Within r2SCAN, Ni_S× (next to 1 Co, 1 Cu and 2 Ni) in CuCoNiS₄ [Imma, #74] (28-atom cell, from the pure elements) is found to have an energy of formation of 2.35 eV.